tetragonal WSi2 (space group I4/mmm), (101) surface, 12.0 Å film | AM05 | density of states within about 0.2 eV of the Fermi level 0.429 states/eV per atom
cubic tungsten(VI) oxide, point defect Va(O)^×, W-rich environment, 32 atoms per supercell | DFT-r2SCAN (remark: doubtful: it includes the strain energy of another functional's geometry) | formation energy 0.64 eV
BaTi2As2O (space group P4/mmm) | MS2 | density of states within about 0.4 eV of the Fermi level 0.516 states/eV per atom
GaSc3N4 (space group #166), point defect S(N) (next to 3 Ga and 3 Sc), 1/16 substitution | DFT-PBEsol | calculated widest gap near the Fermi level 0.393 eV | calculated gap between filled and empty levels 0.000 eV
Zn3MgTe4 (space group #215), point defect Va(Mg)^×, 32-atom supercell, elemental reference states | MACE-MPA-0 (machine-learned potential) | formation energy 2.48 eV
HCdOCl (space group P63mc) | DFT-r2SCAN | lattice constant a 3.687 Å | lattice constant c 10.27 Å | density 4.527 g/cm³ | mean distance to the nearest neighbour 1.730 Å | shortest distance between two atoms 0.968 Å [experimental value: a = 3.66, c = 10.27 Å (CdI2 type)]
SnGe2SeTe2 (space group #156), (11-20) slab, film thickness 8.4 Å | DFT-PBEsol | ionization potential 4.85 eV
SnGeSi4O12 (space group C222) | DFT-PBEsol | density 2.972 g/cm³ | mean distance to the nearest neighbour 1.641 Å | lattice constant a 5.178 Å | lattice constant b 9.221 Å | lattice constant c 11.60 Å | mean distance from Ge to its 4 nearest neighbours 1.739 Å
RuZnB4 (space group Pmm2), neutral B vacancy (site 2 of 2), 24-atom cell | DFT (LDA) | density of states within about 0.4 eV of the Fermi level 0.354 states/eV per atom
CuAu-ordered Ga2AsSb (space group P-4m2) | DFT-PBEsol | lattice constant a 4.168 Å | lattice constant c 5.890 Å
Pb5S3Te2 (space group #166) | DFT-PBEsol | electron effective mass 0.12 m_e
phenacite-type germanium nitride, point defect Al(Ge), 1/12 substitution | DFT-PBEsol (remark: doubtful) | net spin moment of the cell 0.001 μB | largest spin moment on one atom 0.000 μB
AlGa3N2P2 (space group #8), point defect S(N) (next to 4 Ga), 1/8 substitution | r²SCAN+D4 (remark: doubtful: it includes the strain energy of another functional's geometry) | substitution energy 0.06 eV
alpha-silicon nitride | vdW-DF2 (remark: doubtful: it includes the strain energy of another functional's geometry) | formation energy -1.15 eV/atom [experimental value: formation enthalpy -828.9 kJ/mol (α)]
Te2Se (space group #5) | PBE+D3(BJ) | density 6.398 g/cm³
1T-TiSSe, 2D slab, 2-layer slab | DFT (LDA) (remark: doubtful) | work function 5.70 eV